{"formula": "Ni on the Ti site at the (011) twin boundary in C54 TiSi2", "case": "1 solute atom per 1.13 nm², axes chosen with a < b < c", "xc": "DFT-PBEsol", "remark": "not checked against measurements", "energy change on moving the solute from a substitutional site in bulk TiSi2 to the most stable segregation site [eV]": -0.03}